In2S2Se (C2/c) was studied in r2SCAN meta-GGA, where its lattice constant a equals 11.65 Å, its lattice constant b equals 6.695 Å and its lattice constant c equals 7.247 Å. As-site Sb (site 1 of 2) in ordered NbAs0.25P0.75 (Cm) (1 out of 4) was studied in r2SCAN meta-GGA, where its lattice constant a equals 15.38 Å, its lattice constant b equals 3.398 Å, its lattice constant c equals 12.07 Å, its mean distance from the doped site to its 6 nearest neighbours equals 2.698 Å and its change in volume per atom equals 1.401 %. MgHg3S3Se (R3m) was studied in r2SCAN meta-GGA, where its lattice constant a equals 4.192 Å, its lattice constant c equals 41.01 Å, its density equals 6.396 g/cm³, its mean distance to the nearest neighbour equals 2.535 Å and its shortest distance between two atoms equals 2.451 Å. Within DFT (PBEsol), a film with its surfaces parallel to the (001) planes of CoCr3 (approximately 8 Å thick, {110} in cubic notation) (remark: doubtful) is found to have a lattice constant a of 5.590 Å, a lattice constant b of 7.983 Å, a mean distance to the nearest neighbour of 2.360 Å and a height between the outermost atoms of 5.973 Å.